First-principles data

unsupported (100) nanosheet comprising 8 cationic layers of t-HfO2 (P42/nmc), Miller indices referred to a 3.6 × 3.6 × 5.2 Å cell, under -1.5% biaxial strain, clean surfaces | r2SCAN+rVV10 (remark: this method missed its lab check; the film left that phase as it relaxed, and what it became depends on the search) | Δd_1,2/d_bulk (cation layers counted from the surface, average of both surfaces) -33.0 % | Δd_2,3/d_bulk (cation layers counted from the surface, average of both surfaces) 36.5 % | Δd_3,4/d_bulk (cation layers counted from the surface, average of both surfaces) -25.0 % | Δd_4,5/d_bulk (cation layers counted from the surface, average of both surfaces) 30.7 %
the gas-phase dissociative ionization e⁻ + AlH3(C2H4) → AlH3⁺ + C2H4 + 2 e⁻ | PBE0-D3(BJ)//ωB97X-D3(BJ) (remark: not checked against measurements) | thermodynamic energy threshold E_thr at 0 K 10.72 eV
elementary step SiI3N(CH3)2* + * → SiI2N(CH3)2* + I* on tetragonal MoSi2(112) with Si termination | r2SCAN+rVV10//rev-vdW-DF2 (remark: not checked against measurements) | reaction energy with each species adsorbed separately -1.80 eV
nickel monosilicide (Pnma), iridium substitutional on silicon | r2SCAN + defect scattering theory (remark: not checked against measurements) | Δρ0,avg/c in the dilute limit 27.1 μΩ cm per at.% | specific residual resistivity along the a axis (dilute limit) 17.4 μΩ cm per at.% | b-axis residual resistivity per atomic percent in the dilute limit 26.3 μΩ cm per at.% | residual resistivity increase per at.% of defects along [001], dilute limit 37.6 μΩ cm per at.%
non-crystalline Ga-Zn oxide of metal composition Ga:Zn = 1:2, O atom (bonded to 1 Ga and 3 Zn; 3.41 Å from the defect) at an O vacancy (charge 0; the missing O was bonded to 1 Ga and 2 Zn; nearest metals Zn at 1.4 Å, Ga at 1.5 Å, Zn at 2.2 Å, Ga at 3.2 Å and Ga at 3.5 Å) | LAK on r2SCAN geometries (remark: such values missed their lab check; a learned potential made the glass) | ¹⁷O NMR quadrupolar coupling parameter C_Q 2.50 MHz
loss of one I atom from adsorbed ScI3 to the Al/Sc-terminated Al3Sc(111) surface, leaving ScI2* and I* | r2SCAN+rVV10//rev-vdW-DF2 (remark: this method puts whole depositions too far uphill) | reaction energy with each species adsorbed separately 0.64 eV
Mo(PhEt)2 adsorbed on Mo(110) precovered with 4.6 NH per nm², 1.75 nm² cell, PhEt: ethylbenzene | rev-vdW-DF2 | adsorbate net charge from Bader charge analysis -0.79 e | change in work function due to adsorption -0.32 eV | highest harmonic vibrational frequency of the adsorbate 3084 cm-1
amorphous multicomponent oxide with In, Ga and Zn cations in a mole ratio of 1:1:2, O atom (bonded to 3 In and 1 Zn at 2.12 to 2.21 Å), defect-free, melt-quenched sample 6 | r²SCAN (remark: such values missed their lab check; a learned potential made the glass) | ¹⁷O NMR quadrupolar coupling parameter C_Q 2.64 MHz | asymmetry ηQ of the quadrupole coupling tensor 0.35